{"compound": "ordered Mg0.25Cd0.75Ge2", "space_group": "R-3m", "method": "HSE", "density of states within about 0.4 eV of the Fermi level [states/eV per atom]": 0.229, "highest zone-centre vibration of the computed cell [cm⁻¹]": 263.4, "energy of mixing from MgGe2 and CdGe2 in the R-3m structure [meV/atom]": 8.909}
{"compound": "ZnY3N", "space_group": "Pmmm", "method": "r2SCAN+SOC", "density of states within about 0.2 eV of the Fermi level [states/eV per atom]": 0.629}
{"compound": "Ru-Ni-Ag compound Ru2Ni3Ag", "space_group": "P4/mmm", "method": "GGA-PBEsol", "remark": "without LO-TO splitting", "highest zone-center phonon [cm-1]": 262}
{"compound": "ordered ScTe0.5Se0.5", "space_group": "P-6m2", "method": "PET-OMAD-S (machine-learned potential)", "elastic constant C44 [GPa]": 69.37, "Poisson's ratio (Hill average)": 0.278, "longitudinal speed of sound in a polycrystal [km/s]": 4.814, "transverse speed of sound in a polycrystal [km/s]": 2.670, "elastic Debye temperature [K]": 315.4}